[HSE06] ordered GeSe₀.₂₅S₀.₇₅, two-dimensional (2D) nanosheet (remark: doubtful: it includes the strain energy of another functional's geometry): energy of mixing from GeSe and GeS as such sheets = 1.176 meV/atom
[optB86b-vdW] ordered GeSe₀.₇₅S₀.₂₅, two-dimensional (2D) nanosheet (remark: doubtful: it includes the strain energy of another functional's geometry): energy of mixing from GeSe and GeS as such sheets = 4.174 meV/atom